{"formula": "amorphous Si61Ba30P9 oxide", "xc": "r2SCAN with HSE06's shift", "remark": "a learned potential made the glass", "theoretical Tauc band gap [eV]": 6.42, "refractive index (633 nm)": 1.597}
{"formula": "a-Se0.85Ga0.15", "xc": "r2SCAN+rVV10", "remark": "a learned potential made the glass", "gravimetric density [g cm⁻³]": 4.398, "Young modulus [GPa]": 17.4, "average coordination number": 2.42, "average bond length d_avg [Å]": 2.394, "E_form [eV/atom]": -0.153}
{"formula": "amorphous silicon yttrium oxynitride (Si0.79Y0.21O0.55N0.897)", "xc": "r2SCAN", "remark": "a learned potential made the glass", "zero-frequency dielectric constant": 9.94}
{"formula": "a-Ta0.4Hf0.35Mg0.25O1.95", "xc": "r2SCAN with HSE06's shift", "remark": "a learned potential made the glass", "theoretical Tauc band gap [eV]": 5.01, "refractive index (633 nm)": 2.021}
{"formula": "a-Al0.42Hf0.37Zr0.21O1.79", "xc": "r2SCAN with HSE06's shift", "remark": "a learned potential made the glass", "theoretical Tauc band gap [eV]": 5.43, "refractive index (633 nm)": 1.982}
{"formula": "a-W0.78B0.17N0.05", "xc": "r2SCAN", "remark": "a learned potential made the glass", "gravimetric density [g cm⁻³]": 17.17, "average coordination number": 11.9, "average bond length d_avg [Å]": 2.732, "E_form [eV/atom]": 0.190}
{"formula": "amorphous Si95Al5 oxynitride with 6% N", "xc": "HSE06", "remark": "a learned potential made the glass", "theoretical energy gap including band tails [eV]": 5.36}
{"formula": "a-Te0.35Sb0.33Ge0.32", "xc": "r2SCAN with HSE06's shift", "remark": "a learned potential made the glass", "refractive index (1550 nm)": 5.386}
{"formula": "amorphous Sb38Ge25Se37", "xc": "r2SCAN with HSE06's shift", "remark": "a learned potential made the glass; this method failed a lab check: Tauc gap, between like materials", "theoretical Tauc band gap [eV]": 0.566}
{"formula": "amorphous Si66Al22B12 oxynitride with 18% N", "xc": "r2SCAN", "remark": "a learned potential made the glass", "zero-frequency dielectric constant": 5.11}
{"formula": "amorphous aluminum hafnium silicon oxynitride (Al0.37Hf0.36Si0.27O1.105N0.473)", "xc": "r2SCAN+rVV10", "remark": "a learned potential made the glass", "gravimetric density [g cm⁻³]": 5.709, "Young modulus [GPa]": 148, "mean coordination of the cations": 4.83, "average bond length d_avg [Å]": 1.921, "E_form [eV/atom]": -2.69}
{"formula": "a-Ta-Al-Zr-O (cation ratio Ta:Al:Zr = 68:16:16)", "xc": "r2SCAN with HSE06's shift", "remark": "a learned potential made the glass", "theoretical Tauc band gap [eV]": 4.68, "refractive index (633 nm)": 2.082}
{"formula": "amorphous Si62Sr38 oxide", "xc": "r2SCAN with HSE06's shift", "remark": "a learned potential made the glass", "theoretical Tauc band gap [eV]": 6.08, "refractive index (633 nm)": 1.610}
{"formula": "a-Ga0.63Zn0.32Mg0.05O1.32", "xc": "r2SCAN+rVV10", "remark": "a learned potential made the glass", "gravimetric density [g cm⁻³]": 5.131, "Young modulus [GPa]": 101, "mean coordination of the cations": 4.36, "average bond length d_avg [Å]": 1.920, "E_form [eV/atom]": -1.92}
{"formula": "amorphous aluminum magnesium oxynitride (Al0.8Mg0.2O1.219N0.121)", "xc": "r2SCAN+rVV10", "remark": "a learned potential made the glass", "gravimetric density [g cm⁻³]": 3.024, "Young modulus [GPa]": 150, "mean coordination of the cations": 4.38, "average bond length d_avg [Å]": 1.848, "E_form [eV/atom]": -2.98}
{"formula": "amorphous Ge-doped In2O3 (9 cation % Ge)", "xc": "r2SCAN", "remark": "a learned potential made the glass", "zero-frequency dielectric constant": 16.9}
{"formula": "a-Si0.65La0.21Al0.14O1.82", "xc": "r2SCAN with HSE06's shift", "remark": "a learned potential made the glass", "refractive index (633 nm)": 1.626}
{"formula": "amorphous Ta-doped HfO2 (20 cation % Ta)", "xc": "r2SCAN with HSE06's shift", "remark": "a learned potential made the glass", "theoretical Tauc band gap [eV]": 5.01, "refractive index (633 nm)": 2.097}
{"formula": "amorphous Ta61Sr39 oxide", "xc": "r2SCAN+rVV10", "remark": "a learned potential made the glass", "gravimetric density [g cm⁻³]": 6.684, "Young modulus [GPa]": 72.4, "mean coordination of the cations": 6.24, "average bond length d_avg [Å]": 2.249, "E_form [eV/atom]": -3.21}
{"formula": "amorphous Si64H36 at 1.818 g/cm³", "xc": "r2SCAN with HSE06's shift", "remark": "a learned potential made the glass; this method failed a lab check: refractive index", "refractive index (633 nm)": 3.134}
{"formula": "a-Se0.57Sb0.38In0.05", "xc": "r2SCAN", "remark": "a learned potential made the glass", "zero-frequency dielectric constant": 32.1}
{"formula": "amorphous silicon aluminum strontium oxynitride (Si0.58Al0.33Sr0.09O0.698N0.698)", "xc": "r2SCAN", "remark": "a learned potential made the glass", "zero-frequency dielectric constant": 8.26}
{"formula": "amorphous Sb49Se27Te24", "xc": "r2SCAN+rVV10", "remark": "a learned potential made the glass", "gravimetric density [g cm⁻³]": 5.651, "Young modulus [GPa]": 21.9, "average coordination number": 2.64, "average bond length d_avg [Å]": 2.791, "E_form [eV/atom]": -0.0570}
{"formula": "a-Te0.51Ge0.34Si0.08Se0.07", "xc": "r2SCAN with HSE06's shift", "remark": "a learned potential made the glass; this method failed a lab check: Tauc gap, between like materials", "theoretical Tauc band gap [eV]": 0.620}
{"formula": "a-SiN (atomic ratio Si:N = 50:50, ρ = 2.971 g/cm³)", "xc": "r2SCAN+rVV10", "remark": "a learned potential made the glass", "Young modulus [GPa]": 246, "average bond length d_avg [Å]": 1.836, "E_form [eV/atom]": -0.864, "hydrostatic stress (compression positive) [GPa]": -1.7}
{"formula": "Fe0.66B0.13Co0.11Mo0.1 metallic glass", "xc": "r2SCAN", "remark": "a learned potential made the glass", "gravimetric density [g cm⁻³]": 7.919, "average coordination number": 12.4, "average bond length d_avg [Å]": 2.538, "E_form [eV/atom]": 0.109}
{"formula": "a-Se0.81In0.19", "xc": "r2SCAN+rVV10", "remark": "a learned potential made the glass", "gravimetric density [g cm⁻³]": 4.876, "Young modulus [GPa]": 21.4, "average coordination number": 2.80, "average bond length d_avg [Å]": 2.573, "E_form [eV/atom]": -0.206}
{"formula": "a-Al0.6Si0.4O1.7", "xc": "a learned potential", "specific mass [g cm⁻³]": 2.590, "number density [atoms/nm³]": 77.10, "average cation CN": 4.222}
{"formula": "a-Hf0.6Ta0.4O2.2", "xc": "r2SCAN+rVV10", "remark": "a learned potential made the glass", "gravimetric density [g cm⁻³]": 8.631, "Young modulus [GPa]": 130, "mean coordination of the cations": 6.14, "average bond length d_avg [Å]": 2.062, "E_form [eV/atom]": -3.43}
{"formula": "amorphous Si65P15Sr14Al6 oxide", "xc": "r2SCAN", "remark": "a learned potential made the glass", "zero-frequency dielectric constant": 5.73}
{"formula": "amorphous As39Ge9Se52", "xc": "r2SCAN", "remark": "a learned potential made the glass", "zero-frequency dielectric constant": 10.5}
{"formula": "amorphous Zr38Ge35Hf27 oxide", "xc": "r2SCAN+rVV10", "remark": "a learned potential made the glass", "gravimetric density [g cm⁻³]": 6.073, "Young modulus [GPa]": 109, "mean coordination of the cations": 5.67, "average bond length d_avg [Å]": 2.027, "E_form [eV/atom]": -2.99}